{"formula": "MnGaB", "sg": "#63", "xc": "r²SCAN", "calculated electronic band gap [eV]": 0.00}
{"formula": "Y₅Mo₂O₁₂", "sg": "#12", "xc": "r²SCAN", "shear modulus μ [GPa]": 78, "elastic modulus (E) [GPa]": 203}
{"formula": "ordered Cd₀.₅Zn₀.₅Te", "sg": "#122", "xc": "HSE", "calculated smallest direct band-gap energy E_g,dir [eV]": 1.81}
{"formula": "Cu₂FeO₂(BO₃) ludwigite", "xc": "HSE", "calculated smallest direct band-gap energy E_g,dir [eV]": 3.18, "ρ [g/cm3]": 5.14, "E_hull (compound itself excluded from the hull) [meV per atom]": 23}